First-principles data

| crystal | space group | system | method | remark | result |
|---|---|---|---|---|---|
| AlB5N6 | #155 | -0.8% axial strain in the [11-20] direction | PBE+D3(BJ) | - | length of lattice vector a 4.528 Å; length of lattice vector c 19.28 Å; ρ_calc 2.415 g/cm³; average nearest-neighbor distance ⟨d_NN⟩ 1.479 Å; shortest B–X distance (X in the first shell) 1.406 Å; longest B bond length in the first coordination shell 1.509 Å |
| PrNi2Sb2 | #139 | 1.5 GPa | PBE | not the ground state | length of lattice vector a 4.331 Å; length of lattice vector c 10.79 Å; ρ_calc 8.232 g/cm³; average nearest-neighbor distance ⟨d_NN⟩ 2.677 Å; shortest Pr–X distance (X in the first shell) 3.389 Å; longest Pr bond length in the first coordination shell 3.460 Å |
| Cd2AsI | #160 | - | PBEsol | - | length of lattice vector a 4.480 Å; length of lattice vector c 22.54 Å; ρ_calc 5.425 g/cm³; average nearest-neighbor distance ⟨d_NN⟩ 2.662 Å |
| Mo3ReS6Se2 | #187 | +0.5% axial strain in the [1-100] direction | PBE+D3(BJ) | - | length of lattice vector a 3.203 Å; length of lattice vector c 24.29 Å; ρ_calc 6.366 g/cm³; average nearest-neighbor distance ⟨d_NN⟩ 2.419 Å; shortest Re–X distance (X in the first shell) 2.389 Å; longest Re bond length in the first coordination shell 2.390 Å |
| CoAl5 | P2/m | +2% biaxial strain in the (001) plane | PBE | - | length of lattice vector a 4.855 Å; cell parameter along the b axis 2.895 Å; length of lattice vector c 6.415 Å; ρ_calc 3.570 g/cm³; average nearest-neighbor distance ⟨d_NN⟩ 2.601 Å; shortest Co–X distance (X in the first shell) 2.551 Å |
| CrMoN2 | #8 | under biaxial strain of -1.2% in the (100) plane | PBEsol | - | length of lattice vector a 9.721 Å; cell parameter along the b axis 5.464 Å; length of lattice vector c 5.308 Å; ρ_calc 8.292 g/cm³; strain component in the direction normal to (100) 1.223 % |
| Sc2AlN3 | #139 | under biaxial strain of -1.2% in the (110) plane | PBE | - | length of lattice vector a 3.119 Å; length of lattice vector c 12.91 Å; ρ_calc 4.203 g/cm³; average nearest-neighbor distance ⟨d_NN⟩ 2.082 Å; shortest Al–X distance (X in the first shell) 2.059 Å; longest Al bond length in the first coordination shell 2.227 Å |
| Cs2RbMnF7 | #127 | - | PBE+U | - | length of lattice vector a 8.459 Å; length of lattice vector c 6.298 Å |